Calculations on the gas-phase dissociation Pt(MeCp)Me⁺ → Pt(MeCp)⁺ + CH3 with ωB97M-V//ωB97X-D3(BJ) (remark: not checked against measurements) yield a dissociation energy D_0 of 2.76 eV.
With ωB97M-V//ωB97X-D3(BJ), we obtain for the dissociation of gaseous SnCl(OH)⁺ into Sn(OH) and Cl⁺ (remark: not checked against measurements) a dissociation energy D_0 of 7.37 eV.
With ωB97M-V//ωB97X-D3(BJ), we obtain for ReO2Cl2⁻(g) → ReO2Cl⁻(g) + Cl(g) (remark: not checked against measurements) a dissociation energy D_0 of 3.64 eV.
Calculations on the gas-phase dissociation CrF5⁻ → CrF4 + F⁻ with ωB97M-V//ωB97X-D3(BJ) (remark: not checked against measurements) yield a dissociation energy D_0 of 3.41 eV.
With ωB97M-V//ωB97X-D3(BJ), we obtain for the gas-phase dissociation SbH2(iPr)⁻ → SbH2⁻ + iPr (remark: not checked against measurements; the ion is at best metastable) a dissociation energy D_0 of 0.11 eV.
Calculations on the gas-phase dissociation Zn(nPr)⁻ → Zn + nPr⁻ with ωB97M-V//ωB97X-D3(BJ) (remark: not checked against measurements) yield a dissociation energy D_0 of 1.35 eV.
Calculations on the dissociation of W(PF3)⁻ into W⁻ and PF3 in the gas phase with ωB97M-V//ωB97X-D3(BJ) (remark: not checked against measurements; includes a large, rough spin-orbit shift; a ground state's spin is unsure) yield a dissociation energy D_0 of 1.30 eV.
Calculations on the gas-phase dissociation GaMe2(OPh)⁻ → GaMe2⁻ + OPh with ωB97M-V//ωB97X-D3(BJ) (remark: not checked against measurements) yield a dissociation energy D_0 of 2.89 eV.
Calculations on the gas-phase dissociation tBuSH⁻ (in loosely held pieces) → tBu + SH⁻ (parent molecule: tert-butanethiol) with ωB97M-V//ωB97X-D3(BJ) (remark: not checked against measurements; the ion is at best metastable) yield a dissociation energy D_0 of 0.27 eV.
With ωB97M-V//ωB97X-D3(BJ), we obtain for the gas-phase dissociation Nb(NtBu)Br⁺ → NbBr + NtBu⁺ (rearranged) (remark: not checked against measurements) a dissociation energy D_0 of 4.52 eV.
With ωB97M-V//ωB97X-D3(BJ), we obtain for SH elimination from gaseous Sc(SH)3⁺ yielding Sc(SH)2⁺ (remark: not checked against measurements) a dissociation energy D_0 of 1.58 eV.
Calculations on the gas-phase dissociation SbO2Br⁺ → SbO2⁺ + Br with ωB97M-V//ωB97X-D3(BJ) (remark: not checked against measurements; unsure, as CCSD(T) disagrees; a ground state's spin is unsure) yield a dissociation energy D_0 of 1.23 eV.
Calculations on the gas-phase dissociation Hdmap⁺ → CH2NMe2⁺ + CH3CHOH (parent molecule: 1-dimethylamino-2-propanol) with ωB97M-V//ωB97X-D3(BJ) (remark: not checked against measurements) yield a dissociation energy D_0 of 1.32 eV.
With ωB97M-V//ωB97X-D3(BJ), we obtain for the unimolecular decomposition of the isolated Ti(SH)2 cation to Ti(SH) + SH⁺ (remark: not checked against measurements) a dissociation energy D_0 of 6.57 eV.
Calculations on the gas-phase dissociation ZrCpBr3⁻ → ZrCpBr2⁻ + Br with ωB97M-V//ωB97X-D3(BJ) (remark: not checked against measurements; a ground state's spin is unsure) yield a dissociation energy D_0 of 4.24 eV.
With ωB97M-V//ωB97X-D3(BJ), we obtain for the gas-phase dissociation GeHMeCl⁻ → GeHCl⁻ + CH3 (remark: not checked against measurements) a dissociation energy D_0 of 2.62 eV.
With ωB97M-V//ωB97X-D3(BJ), we obtain for the gas-phase dissociation Pt(acac)2⁻ → Pt(acac)⁻ + acac (acac: acetylacetonato) (remark: not checked against measurements) a dissociation energy D_0 of 3.68 eV.
With ωB97M-V//ωB97X-D3(BJ), we obtain for the gas-phase dissociation WCp(NO)⁺ → W(NO) + Cp⁺ (remark: not checked against measurements; spin-contaminated; a ground state's spin is unsure) a dissociation energy D_0 of 6.12 eV.
Calculations on the I⁻ + FeI(CO)2 dissociation channel of isolated FeI2(CO)2⁻ with ωB97M-V//ωB97X-D3(BJ) (remark: not checked against measurements) yield a dissociation energy D_0 of 1.95 eV.
Calculations on the gas-phase dissociation i-C3F7⁻ → C3F6 + F⁻ (parent molecule: heptafluoroisopropyl radical) with ωB97M-V//ωB97X-D3(BJ) (remark: not checked against measurements) yield a dissociation energy D_0 of 2.08 eV.
Calculations on the gas-phase dissociation tBu-dad⁻ → (CH3)3CNCH⁻ + (CH3)3CNCH (parent molecule: 1,4-di-tert-butyl-1,4-diazabutadiene) with ωB97M-V//ωB97X-D3(BJ) (remark: not checked against measurements) yield a dissociation energy D_0 of 3.37 eV.
With ωB97M-V//ωB97X-D3(BJ), we obtain for the reaction IO⁺(g) → O(g) + I⁺(g) (remark: not checked against measurements) a dissociation energy D_0 of 2.69 eV.
With ωB97M-V//ωB97X-D3(BJ), we obtain for the F⁻ + GeH2Cl dissociation channel of isolated GeH2FCl⁻ (remark: not checked against measurements) a dissociation energy D_0 of 2.65 eV.
With ωB97M-V//ωB97X-D3(BJ), we obtain for the gas-phase dissociation NHBr⁻ (in loosely held pieces) → NBr⁻ (as loosely held pieces) + H (remark: not checked against measurements) a dissociation energy D_0 of 3.79 eV.
With ωB97M-V//ωB97X-D3(BJ), we obtain for the gas-phase dissociation MgH(OMe)⁻ → MgH⁻ + OCH3 (remark: not checked against measurements) a dissociation energy D_0 of 3.39 eV.
Calculations on the gas-phase dissociation HI⁻ (in loosely held pieces) → I⁻ + H with ωB97M-V//ωB97X-D3(BJ) (remark: not checked against measurements) yield a dissociation energy D_0 of 0.16 eV.
With ωB97M-V//ωB97X-D3(BJ), we obtain for the gas-phase dissociation OEt⁺ (rearranged) → MeCHO + H⁺ (parent molecule: ethoxyl radical) (remark: not checked against measurements) a dissociation energy D_0 of 7.89 eV.
With ωB97M-V//ωB97X-D3(BJ), we obtain for the gas-phase dissociation TaCl3(OiPr)⁻ → TaCl2(OiPr) + Cl⁻ (remark: not checked against measurements; spin-contaminated) a dissociation energy D_0 of 2.23 eV.
Calculations on the dissociation of gas-phase GeHCl⁺ into GeH⁺ and Cl with ωB97M-V//ωB97X-D3(BJ) (remark: not checked against measurements) yield a dissociation energy D_0 of 2.35 eV.
With ωB97M-V//ωB97X-D3(BJ), we obtain for the CrF4 + O⁺ dissociation channel of the isolated, rearranged CrOF4⁺ ion (remark: not checked against measurements; the double hybrid and the other functionals disagree; spin-contaminated) a dissociation energy D_0 of 2.58 eV.
With ωB97M-V//ωB97X-D3(BJ), we obtain for the gas-phase dissociation SbPhCl2⁺ → SbCl2⁺ + Ph (remark: not checked against measurements) a dissociation energy D_0 of 2.25 eV.
With ωB97M-V//ωB97X-D3(BJ), we obtain for the gas-phase dissociation IrCp(CO)(CNMe)⁺ → IrCp(CNMe)⁺ + CO (CNMe: methyl isocyanide) (remark: not checked against measurements; far from the other functionals) a dissociation energy D_0 of 2.33 eV.